Computed values

According to r²SCAN+rVV10, the LaOI bilayer (remark: this method failed a lab check: normal stiffness) has a normal stiffness K_n of 29.6 GPa/nm.
At the r²SCAN+rVV10 level, bilayer MnBr2 (remark: this method failed a lab check: normal stiffness) shows a normal stiffness K_n of 40.4 GPa/nm.
According to r²SCAN+rVV10, the TaCoTe2 bilayer has a normal stiffness K_n of 61.6 GPa/nm, a shear-mode force constant per unit area of 14.2 GPa/nm and an interlayer gap between outermost atomic planes of 2.76 angstrom.
According to r²SCAN+rVV10, bilayer NiSeO3 has a normal stiffness K_n of 64.9 GPa/nm, a shear-mode force constant per unit area of 37.5 GPa/nm and an interlayer gap between outermost atomic planes of 1.80 angstrom.